DFT results

Calculations on the aqueous cleavage of the Si-N bond of SiF2-NH in the ring SiF2NH(SiH2NH) (a cluster model of silicon nitride) by HF with H3O⁺ (3 further explicit waters, etchant at 1 mol/L, its parts already together, associative path) with ωB97M-V/SMD//B3LYP-D4 (remark: this method missed its lab check; rough, as its top isn't a saddle; ωB97M-V's Si-N barriers are far below those from measured etch rates) yield a gas-phase electronic energy component of the Gibbs free energy of activation at 25 °C of -98.2 kJ/mol, an implicit solvation term in ΔG‡ (25 °C) of 63.4 kJ/mol, a ΔZPVE term in ΔG‡ (25 °C) of 12.8 kJ/mol, a thermal contribution to the activation enthalpy (excluding zero-point energy) at 25 °C of 3.8 kJ/mol and a −TΔ‡S (25 °C) of 45.4 kJ/mol.
With LAK with a full core hole on r²SCAN geometries, we obtain for an O atom (neighbours Ga at 1.91 Å (which has 4 O), Ga at 1.98 Å (4 O), Zn at 2.03 Å (4 O), In at 2.29 Å (5 O); 3.05 Å from the defect) at an O vacancy (charge +2; the missing O was bonded to 2 In and 2 Zn; nearest metals Zn at 2.2 Å, Zn at 2.2 Å, Ga at 2.7 Å, In at 2.8 Å and In at 2.9 Å) in amorphous In-Ga-Zn oxide (In:Ga:Zn = 1:1:4) (1 eV broadening, energy scale calibrated to ZnO's measured peak) (remark: not checked against measurements; a learned potential made the glass) an O K-edge XAS peak cross-section (1st of 2 peaks) of 1.08 Mb and an O K-edge XANES peak height (absolute cross section, 2nd of 2 peaks) of 0.70 Mb.
With harmonic transition-state theory on r²SCAN+rVV10//rev-vdW-DF2, we obtain for the reaction SiFI2* → SiI2* + F* on Si-terminated Mo5Si3(110) (remark: the same calculation in rev-vdW-DF2 missed its lab check on barriers) a log10 of the forward rate constant in s⁻¹ at 200 °C of 5.6, a log10 of the forward rate constant in s⁻¹ at 300 °C of 6.8, a log10 of the forward rate constant in s⁻¹ at 400 °C of 7.6 and a log10 of the reverse rate constant in s⁻¹ at 300 °C, per site at unit coverages of 5.6.
Calculations on interstitial H at the (110) twin boundary in monoclinic HfO2 (most stable site, charge -1, one solute atom per 1.15 nm²) with r2SCAN (remark: no finite-size charge correction) yield a distance from the H solute to the nearest Hf atom of 2.07 angstrom, a distance from the H solute to the nearest O atom of 2.16 angstrom, a Bader charge on the H solute atom of -0.57 e and a Voronoi volume V_V of solute H of 9.0 Å3.